Within r2SCAN meta-GGA, SiO2 [I-42d] is found to have a fixed-lattice el-ph contribution to dE_g/dT at 300 K of -1.05 meV/K, an electron-phonon zero-point renormalization of the band gap (fixed lattice) of -746 meV and a fixed-lattice el-ph ΔEg(300 K) including ZPR of -940 meV.
Within HSE06+SOC, electrons in BaSi4O9 [P-6c2] is found to have a maximum PF/τ at 600 K with a Seebeck coefficient of at least 100 μV/K in magnitude of 9.1 ×10¹⁰ W/(m K² s) and a maximum PF/τ at 900 K with a Seebeck coefficient of at least 100 μV/K in magnitude of 19 ×10¹⁰ W/(m K² s).